First-principles data

Task: estimate the rev-vdW-DF2 result for the reaction MoOI4* → MoOI3* + I* on Mo/Si-terminated tetragonal MoSi2(110) (remark: this method puts whole depositions too far uphill).
Answer: energy change of the surface reaction, each species adsorbed on its own -0.52 eV

Q: What does r2SCAN+rVV10 give for the reaction O-H* + InCp → O-In* + CpH (first ligand exchange) on hydroxylated monoclinic HfO2(-111), with 2.3 terminal OH and 2.3 bridging OH per nm² (in-plane supercell area of 1.31 nm²) (remark: not checked against measurements; other bonds change too)?
A: The ΔE_rxn (separated reactants → separated products) is -0.03 eV, the ΔE (separated reactants → adsorbed products, before desorption) is -0.61 eV and the desorption energy E_des of the gaseous product is 0.58 eV.

Task: estimate the RPBE//rev-vdW-DF2 result for the reaction SiH2I2* → SiH2I* + I* on Si-terminated MnP-type RhSi(011) (axes b < a < c) precovered with 12.6 Si per nm² (1.58 nm² cell) (remark: not checked against measurements; the search may have missed a lower arrangement of the layer).
Answer: energy change of the surface reaction, each species adsorbed on its own -1.01 eV

Q: What does RPBE//rev-vdW-DF2 give for dissociative loss of acac from Al(acac)I2* to AlI2* and acac* on the Al-terminated NiAl(100) face (acac: acetylacetonate) (remark: this method puts whole depositions too far uphill; an adsorbate has partly split)?
A: The energy change of the surface reaction, each species adsorbed on its own is 0.25 eV.

Q: What does r2SCAN+rVV10 give for the etch step *MoOCl + *Cl → MoOCl2(g) (the Mo is an adatom, and takes Cl from the terrace) on Mo(110) with 0.9 Cl per nm² on its terrace (1.12 nm² cell) (remark: not checked against measurements; the open-shell product is less sure)?
A: The ΔE_rxn (to separated products) is 5.94 eV and the negative of the adsorption energy of the gaseous product in its most stable adsorbed form found is 5.32 eV.

Q: What does r2SCAN+rVV10 give for the reaction BH2* → BH* + H* (decomposition of an adsorbed fragment; the group's H moves to a surface C atom that is two bonds from its site) at two neighbouring top atoms (C-BH2 and bare C) on otherwise H-terminated diamond(111) (in-plane supercell area of 0.88 nm²) (remark: not checked against measurements)?
A: The reaction energy (E_products − E_reactants) is 0.12 eV.

Q: What does r2SCAN+rVV10//rev-vdW-DF2 give for the reaction CH3* → CH2* + H* on Rh(100) (remark: not checked against measurements)?
A: The energy change of the surface reaction, each species adsorbed on its own is -0.33 eV.

Task: estimate the rev-vdW-DF2//r2SCAN+rVV10 result for the etch step *OH + *OH → *O + H2O(g) (H2O forming from OH and a neighbouring OH; once the site has reacted with 2 HF) on bare (010) surface of β-Ga2O3 (simulation cell of 1.37 nm²) (remark: not checked against measurements; the initial surface may have a lower form; the surface is metastable, as it has a lower form).
Answer: reaction energy ΔE with the products at infinite separation 2.60 eV

Q: What does r2SCAN+rVV10//rev-vdW-DF2 give for the reaction Ru(chd)(CO)3* → Ru(cyclo[CH2CHCHCHCHCH])(CO)3* + H* on Ru(10-15) precovered with 5.9 CO per nm² (1.69 nm² cell, chd: 1,3-cyclohexadiene) (remark: this method puts whole depositions too far uphill; an adsorbate's ring lies on the surface, and has nearly left its metal; an adsorbed state may be short-lived)?
A: The energy change of the surface reaction, each species adsorbed on its own is -1.16 eV.

Task: estimate the r2SCAN on r2SCAN+rVV10 geometries result for the reaction La-O + NH3 → La-NH2 + H-O of one molecule with one La-O bond in amorphous La2Si2O7 (at one 2.68 Å bond picked as typical, with the attacked La bonded to 7 O, and the leaving O to 1 Si and 3 La at angles of 88°, 102° and 105° to the bond) (remark: the same calculation in r2SCAN+rVV10 missed its lab check on reaction energies; a learned potential made the glass; other bonds change too; the search is unsure in glasses with a metal; includes a lasting rearrangement of the glass).
Answer: energy of the product minus that of the free molecule plus the empty glass 1.61 eV

Task: estimate the HSE06-D3(BJ)//r2SCAN+rVV10 with a ωB97M-V cluster correction result for the etch step (*N)SiF3 + HF(g) + HF(g) → *NH + HF(g) + SiF4(g) (HF breaking the last Si-N back bond, with a second HF as the proton's relay; once the site has reacted with 2 HF; the site also has a dative bond to *NH2) on Si3N4 (amorphous, surface NH2: 4.3 nm⁻², surface NH: 4.3 nm⁻²) (silicon atom with starting bonds of 1.61, 1.61 and 1.63 Å to fluorine and 1.73 and 2.15 Å to nitrogen, losing the 1.73 Å bond, 1.16 nm² simulation cell) (remark: not checked against measurements; its edge-sharing tetrahedra may be unusually reactive; one patch of a glass that a learned potential made; one site of one small amorphous model; the surface is metastable, as it has a lower form).
Answer: ΔE (separated reactants → separated products) -0.39 eV

Q: What does RPBE//rev-vdW-DF2 give for the reaction AlH2(acac)* → AlH(acac)* + H* on Al-terminated Ni2Al3(10-11) (acac: acetylacetonate) (remark: this method puts whole depositions too far uphill; a bond is so stretched that an adsorbate may be little more than its pieces)?
A: The energy change of the surface reaction, each species adsorbed on its own is -0.04 eV.

Q: What does rev-vdW-DF2 give for the Al(C2H5)Br2* → AlBr2* + C2H5* step on Al-terminated D0₂₃ ZrAl3(110) (remark: this method puts whole depositions too far uphill)?
A: The energy change of the surface reaction, each species adsorbed on its own is 0.23 eV.

Q: What does r2SCAN+rVV10//rev-vdW-DF2 give for dissociation of adsorbed Pt(cyclo[CH2CH2CHCHCH2CHCHCH])(CH3)2 into Pt(CH3)2* and cyclo[CH2CH2CHCHCH2CHCHCH]* on Pt(111) (remark: this method puts whole depositions too far uphill; an adsorbate's ring lies on the surface, and has nearly left its metal)?
A: The energy change of the surface reaction, each species adsorbed on its own is -0.44 eV.

Task: estimate the r2SCAN on r2SCAN+rVV10 geometries result for the reaction P-O + CH3OH → P-OCH3 + H-O of one molecule with one P-O bond in phosphorus-doped oxide (PSG) with 1 P per 8 Si (Si32P4O74 cell) (one representative 1.56 Å P–O bond in a 144° P–O–Si linkage, with 4 O ligands on the attacked P and 1 P and 1 Si on the leaving O) (remark: the same calculation in r2SCAN+rVV10 missed its lab check on reaction energies; the glass is a bond-switching model).
Answer: energy of the product minus that of the free molecule plus the empty glass 0.24 eV

Q: What does r2SCAN+rVV10 give for the reaction OH* → O* + H* (ligand's decomposition on a metal; following H2O → OH* + H) on Al(111) clean surface (A = 1.10 nm² per surface cell) (remark: not checked against measurements)?
A: The E_rxn is -0.55 eV and the reaction energy for forming the product at the most favourable site found is -0.98 eV.